Simulation summary

r2SCAN+rVV10 gives trigonal Ba2CdZnO2S2 (11-20) in P3m1, no. 156 (film 4.1 angstroms in thickness) an ionization potential (IP) of 4.5 eV.
TASK predicts that a sheet of In2SeS in Pmn21 (1 layer) has an ionization potential (IP) of 6.4 eV.
HSE06 predicts that hexagonal K4MgCdSn2 (11-20) in P-6m2, no. 187 (film 5.2 angstroms in thickness) has an ionization potential (IP) of 2.6 eV.
mTASK gives cubic MgS2 (001) in Pa-3, no. 205 (film 12.1 angstroms in thickness) an ionization potential (IP) of 5.8 eV.
HSE06 predicts that α-NaVO3 (110) (film 13.8 angstroms in thickness) has an ionization potential (IP) of 8.1 eV.
PBEsol gives rhombohedral AgTlO2 (11-20) in R-3m, no. 166 (film 5.1 angstroms in thickness) an ionization potential (IP) of 5.3 eV.
HSE06 predicts that rhombohedral InGa3N2Sb2 (11-20) in R3m, no. 160 (film 9.5 angstroms in thickness) has an ionization potential (IP) of 4.5 eV.
LDA predicts that orthorhombic Pb5S3SeTe (100) in Imm2, no. 44 (film 4.3 angstroms in thickness) has an ionization potential (IP) of 4.6 eV.
r2SCAN+rVV10 predicts that orthorhombic SrNiF4 (010) in Cmc2_1, no. 36 (film 14.3 angstroms in thickness) (remark: not the ground state) has an ionization potential (IP) of 6.1 eV.
HSE12 predicts that a 2D slab of monoclinic Hf3Zr2S8Te2 in Cm, no. 8 (number of layers: 1) has an ionization potential (IP) of 5.6 eV.
HSE06 predicts that trigonal Ba2SeH2 (10-11) in P-3m1, no. 164 (film 13.9 angstroms in thickness) has an ionization potential (IP) of 3.4 eV.
HSE06 gives perovskite CaFeO3 (100) in Pnma, no. 62 (film 7.9 angstroms in thickness) an ionization potential (IP) of 6.9 eV.
LDA predicts that a 2D slab of tetragonal PH4I in P4/nmm, no. 129 (2 layers thick) has an ionization potential (IP) of 6.8 eV.
PBEsol predicts that the (100) surface of MgAuBiTe3 in P21/m (8.4 Å film) has an ionization potential (IP) of 4.0 eV.
HSE06 predicts that rhombohedral Sc2Te3 (0001) in R-3c, no. 167 (film 9.9 angstroms in thickness) has an ionization potential (IP) of 6.0 eV.
optB88-vdW predicts that a 2D slab of rhombohedral Mg2SeI2 in R-3m, no. 166 (3 layers thick) has an ionization potential (IP) of 6.2 eV.